DFT results

Formula  System  Theory  Shortest central atom–ligand distance d(W–Cl) [Å]  Maximum centre-to-ligand W–Cl distance [Å]  Distance between W and S [Å]  Cl-W-Cl bond angle (min.) [°]  Largest ∠Cl–W–Cl [°]  Smallest Cl–W–S bond angle [°]
gaseous WCl5(SH)⁺  doublet, cation of: pentachloro(sulfanyl)tungsten  ωB97X-D3(BJ)  2.189  2.311  2.561  88  166  70